Simulation summary

compound & space group & system & method & remark & result \\
\hline
aqueous cleavage of the Si-N bond of Si(NH2)3-NHSiH3 (a cluster model of silicon nitride) by NH2OH (by its O) & - & 3 additional explicit water molecules, 1 M etchant, associative mechanism & ωB97M-V/SMD//B3LYP-D4 & this method missed its lab check & electronic energy of the reactant complex relative to the separated reactants -47.5 kJ/mol; electronic energy of the first transition state relative to the separated reactants (Si-O forms and H transfer) 13.0 kJ/mol; electronic energy of the first intermediate relative to the separated reactants (adduct) -66.5 kJ/mol; electronic energy of the second transition state relative to the separated reactants (H transfer) -14.1 kJ/mol; electronic energy of the second intermediate relative to the separated reactants (adduct) -13.9 kJ/mol; electronic energy of the third transition state relative to the separated reactants (Si-N breaks and H transfer) 2.2 kJ/mol \\
gaseous Cl2 & - & name: chlorine & ωB97M-V//ωB97X-D3(BJ) & - & change in the cation's energy on relaxing from the neutral's geometry -0.12 eV; change in the anion's energy on relaxing from the neutral's geometry -1.79 eV \\
intermetallic Au$_2$Ga & Cmc2$_1$, no. 36 & r2SCAN-relaxed structure, a < c < b & PBEsol + Boltzmann transport with a constant mean free path & not checked against measurements & transverse orbital magnetoresistance Δρ/ρ (averaged over three axes, with field times mean free path at 100 T nm) 3.8 %; transverse orbital magnetoresistance Δρ/ρ (averaged over three axes, with field times mean free path at 1000 T nm) 97 %; longitudinal orbital magnetoresistance Δρ/ρ (averaged over three axes, with field times mean free path at 100 T nm) 2.0 %; longitudinal orbital magnetoresistance Δρ/ρ (averaged over three axes, with field times mean free path at 1000 T nm) 33 % \\
AlEt3 adsorbed on fluorinated α-Al2O3(0001), with 15.3 bridging F per nm² & - & coverage 0.73 × 10¹⁴ cm⁻², molecular state & ωB97M-V//r²SCAN+rVV10 & not checked against measurements; counts from the monomer, though the vapour can be largely dimers & adsorption energy (negative if bound) -0.63 eV \\
RuO3 adsorbed on Ru(10-11) & - & - & detailed balance with unit sticking on r²SCAN+rVV10//rev-vdW-DF2 & the same calculation in rev-vdW-DF2 missed its lab check on binding energies & log10 of the desorption rate constant in s⁻¹ (200 °C) -49.0; log10 of the desorption rate constant in s⁻¹ (300 °C) -37.3; log10 of the desorption rate constant in s⁻¹ (400 °C) -29.0 \\
amorphous-phase Y$_2$Si$_2$O$_7$ & - & reaction Si-O + H2O → Si-OH + H-O of one molecule with one Si-O bond, breaking one 1.7 Å bond picked to give a low-energy product, where the target Si has 4 bonds to O and the outgoing O has 2 to Si and 1 to Y, the breaking one meeting the others at 128° and 139° & r²SCAN+rVV10 & this method missed its lab check on reaction energies; a learned potential made the glass; other bonds change too; the search is unsure in glasses with a metal & free energy of reaction (each gas at 1 bar, 25 °C) -0.49 eV; free energy of reaction (each gas at 1 bar, 400 °C) 0.18 eV; free energy of reaction (each gas at 1 bar, 900 °C) 1.04 eV \\
Zn_Hf near the a-HfO$_2$/a-InGaZn$_4$O$_7$ interface & - & distance to interface 1 = 4.7 Å, in a-HfO$_2$, O coordination number 7 & TASK & one site in one model; its depth differs with its charge; the same calculation in HSE06 missed its lab check & transition level above valence band of amorphous InGaZn4O7 (0/-2) 0.64 eV \\
polar orthorhombic (Pca21) Hf0.5Zr0.5O2 with Sc on 12.5% of the cation sites and Nb on 12.5% of the cation sites & - & stress-free, one quasi-random Hf12Zr12Sc4Nb4O64 cell, uniform polarization reversal with the polar and spacer layers swapping roles & DFT-PBEsol & not checked against measurements; another path to the same state is lower & switching barrier 77.7 meV per formula unit \\